DFT results

We ran CHGNet 0.3.0 (machine-learned potential) on MoPbF<sub>6</sub> (space group #149) (ε_[0001] = +1.5%, uniaxial) and found that its strain-induced change in total energy is 0.260 meV/atom and its σ<sub>uniaxial</sub> (tensile > 0) is 0.323 GPa.
We ran EAM (force field) on PdPt<sub>5</sub>Ta<sub>4</sub> (space group #123) (ε_[100] = +1.5%, uniaxial) and found that its strain-induced change in total energy is 2.264 meV/atom and its σ<sub>uniaxial</sub> (tensile > 0) is 2.849 GPa.
We ran HSE on ordered CoGa<sub>0.8</sub>Al<sub>0.2</sub> (space group #123) (uniaxial ε_[110] = +1.5%, ε<sub>⊥</sub> = 0) and found that its strain-induced change in total energy is 2.778 meV/atom and its σ<sub>uniaxial</sub> (tensile > 0) is 5.097 GPa.
When ordered CuGa<sub>0.5</sub>Al<sub>0.5</sub>O<sub>2</sub> (space group #164) (+1.6% equibiaxial strain in (0001), other strain components zero) is calculated with DFT-LDA, the strain-induced change in total energy is 5.761 meV/atom and the average of the two in-plane principal stresses (tension taken as positive) is 5.483 GPa.
When Li<sub>4</sub>OBr<sub>2</sub> (space group #139) ((110) plane strained biaxially by +2%) is calculated with r²SCAN (remark: doubtful: the differences between the cells may be largely numerical noise or rounding), the strain-induced change in total energy is 2.310 meV/atom.
When Ni<sub>3</sub>Cr (space group #47) ((001) plane strained biaxially by +0.5%) is calculated with MEAM (force field), the strain-induced change in total energy is 0.608 meV/atom and the average of the two in-plane principal stresses (tension taken as positive) is 1.716 GPa.
We ran DFT-LDA on Ga<sub>4</sub>As<sub>3</sub>Bi (space group #215) (+4.5% shear, axes [001] and [110]) (remark: doubtful: the k-mesh, or the interpolation on it, may be too coarse) and found that its strain-induced change in total energy is 6.548 meV/atom and its τ is 1.979 GPa.
When InCoMn<sub>2</sub>N (space group #123) ((001) plane strained biaxially by +2%) is calculated with PET-OMat-S (machine-learned potential), the strain-induced change in total energy is 3.866 meV/atom and the average of the two in-plane principal stresses (tension taken as positive) is 2.140 GPa.
We ran SevenNet-l3i5+D3(BJ) (machine-learned potential) on C4F6 (space group R-3m) (+3% biaxial strain in the (0001) plane) and found that its strain-induced change in total energy is 1.737 meV/atom and its average of the two in-plane principal stresses (tension taken as positive) is 0.647 GPa.
When LaAgIn5 (space group P4/mmm) (-2.25% biaxial strain in the (001) plane, other dimensions held) is calculated with r²SCAN, the strain-induced change in total energy is 9.885 meV/atom and the average of the two in-plane principal stresses (tension taken as positive) is -2.946 GPa.
We ran r2SCAN+D3(BJ) on Sn<sub>3</sub>HfS<sub>6</sub>Se<sub>2</sub> (space group #156) ((10-10) plane strained biaxially by +3%) and found that its strain-induced change in total energy is 9.894 meV/atom and its average of the two in-plane principal stresses (tension taken as positive) is 2.136 GPa.
We ran GFN1-xTB (tight binding) on TaTi<sub>3</sub>C<sub>3</sub> (space group #63) ((010) plane strained biaxially by -1.6%) and found that its strain-induced change in total energy is 8.432 meV/atom and its average of the two in-plane principal stresses (tension taken as positive) is -8.454 GPa.
When ZrGeO<sub>4</sub> (space group #125) ((001) plane strained biaxially by +1%) is calculated with PET-OMAD-S (machine-learned potential), the strain-induced change in total energy is 2.632 meV/atom and the average of the two in-plane principal stresses (tension taken as positive) is 4.048 GPa.
We ran r²SCAN on ordered CdSnP<sub>0.5</sub>Sb<sub>1.5</sub> (space group #5) (+2.4% equibiaxial strain in (001), other strain components zero) and found that its strain-induced change in total energy is 11.23 meV/atom and its average of the two in-plane principal stresses (tension taken as positive) is 2.312 GPa.
We ran GGA-PBEsol on InCs<sub>2</sub>Sb (space group #11) (ε_[010] = -0.5%, uniaxial) and found that its strain-induced change in total energy is 0.097 meV/atom and its σ<sub>uniaxial</sub> (tensile > 0) is -0.132 GPa.
When Ba3CaAg4Se2Te2F4 (space group I4mm) (+2.4% biaxial strain in the (001) plane) is calculated with SCAN+rVV10, the strain-induced change in total energy is 4.237 meV/atom and the average of the two in-plane principal stresses (tension taken as positive) is 1.225 GPa.
We ran PET-MAD-S 1.6 (machine-learned potential) on AlCuAgPt (space group #47) ((001) plane strained biaxially by +1.6%) and found that its strain-induced change in total energy is 4.740 meV/atom and its average of the two in-plane principal stresses (tension taken as positive) is 3.206 GPa.
We ran MACE-MPA-0 (machine-learned potential) on ordered ZnSe<sub>0.25</sub>Te<sub>0.5</sub>S<sub>0.25</sub> (space group #8) (ε_[001] = +1.6%, uniaxial) and found that its strain-induced change in total energy is 1.208 meV/atom and its σ<sub>uniaxial</sub> (tensile > 0) is 0.962 GPa.
We ran PET-OMat-S (machine-learned potential) on L12 Co<sub>3</sub>Pt (-2.4% equibiaxial strain in (110), other strain components zero) and found that its strain-induced change in total energy is 31.25 meV/atom and its average of the two in-plane principal stresses (tension taken as positive) is -20.32 GPa.
We ran SevenNet-0 (machine-learned potential) on Y2Co5P2 (space group P4/mmm) (+3% biaxial strain in the (001) plane) and found that its strain-induced change in total energy is -5.196 meV/atom and its average of the two in-plane principal stresses (tension taken as positive) is -0.623 GPa.
When demicheleite-(Br) (BiSBr) (space group #62) (+3.6% equibiaxial strain in (010), other strain components zero) is calculated with r2SCAN+D3(BJ), the strain-induced change in total energy is 8.342 meV/atom and the average of the two in-plane principal stresses (tension taken as positive) is 1.225 GPa.
When Rh<sub>4</sub>TiMg<sub>3</sub> (space group #123) (ε_[001] = +1.2%, uniaxial) is calculated with r²SCAN (remark: doubtful), the strain-induced change in total energy is 0.658 meV/atom.
We ran SevenNet-0 (machine-learned potential) on Cu<sub>2</sub>BaO<sub>3</sub> (space group #65) ((001) plane strained biaxially by +1%) and found that its strain-induced change in total energy is 2.855 meV/atom and its average of the two in-plane principal stresses (tension taken as positive) is 2.907 GPa.
We ran EAM (force field) on PdCo<sub>9</sub>Fe<sub>2</sub> (space group #156) (ε_[0001] = -1%, uniaxial) and found that its strain-induced change in total energy is 0.892 meV/atom and its σ<sub>uniaxial</sub> (tensile > 0) is -2.487 GPa.
When ordered Ba<sub>0.5</sub>Sr<sub>0.5</sub>Zr<sub>0.5</sub>Ti<sub>0.5</sub>O<sub>3</sub> (space group #216) (ε_[001] = +4.5%, uniaxial) is calculated with GGA-PBEsol, the strain-induced change in total energy is 20.19 meV/atom and the σ<sub>uniaxial</sub> (tensile > 0) is 10.24 GPa.
When IrRhSrGe<sub>2</sub> (space group #119) ((110) plane strained biaxially by +0.5%) is calculated with PET-MAD-S 1.6 (machine-learned potential), the strain-induced change in total energy is 0.526 meV/atom and the average of the two in-plane principal stresses (tension taken as positive) is 0.910 GPa.
We ran PET-OMat-S+D3(BJ) (machine-learned potential) on C<sub>8</sub>H<sub>10</sub> (space group #61) ((100) plane strained biaxially by -3%) and found that its strain-induced change in total energy is 0.608 meV/atom and its average of the two in-plane principal stresses (tension taken as positive) is -0.330 GPa.
When ZnSiO<sub>3</sub> (space group #72) (ε_[001] = -2%, uniaxial) is calculated with r²SCAN, the strain-induced change in total energy is 3.301 meV/atom and the σ<sub>uniaxial</sub> (tensile > 0) is -3.743 GPa.
We ran SevenNet-l3i5 (machine-learned potential) on TiCo6Al6 (space group Immm) (-2% biaxial strain in the (001) plane) and found that its strain-induced change in total energy is 9.612 meV/atom and its average of the two in-plane principal stresses (tension taken as positive) is -6.255 GPa.
When Sc3Ag3Te2Se4 (space group C2/m) (+3.38% shear strain between [001] and [010]) is calculated with PET-OMat-S (machine-learned potential), the strain-induced change in total energy is 0.756 meV/atom and the τ is 0.280 GPa.
When NiHfGe<sub>2</sub> (space group #31) (+3% equibiaxial strain in (100), other strain components zero) is calculated with PET-OMAD-S (machine-learned potential), the strain-induced change in total energy is 20.79 meV/atom and the average of the two in-plane principal stresses (tension taken as positive) is 6.500 GPa.
We ran GGA-PBEsol on SnTlSbBr<sub>6</sub> (space group #149) ((0001) plane strained biaxially by -3.6%) and found that its strain-induced change in total energy is 6.292 meV/atom and its average of the two in-plane principal stresses (tension taken as positive) is -0.724 GPa.